Calculated properties

Al3ScO6 (R-3) by GGA-PBE (remark: doubtful: it includes the strain energy of another functional's geometry) → formation energy per atom -3.07 eV/atom
AlGa2N3 (P63mc) by WC → formation energy per atom -1.07 eV/atom